First-principles data

Mo(110) (clean), band of the C-C stretch of CH3 bonded to C (one mode per cell) at the reacting site before the step Et* → CH2=CH2* + H* (earlier: Et is adsorbed alone), 1.1 nm² cell / rev-vdW-DF2 (remark: not checked against measurements) / IR intensity per cell from the dynamic dipole normal to the surface: 0.1 km/mol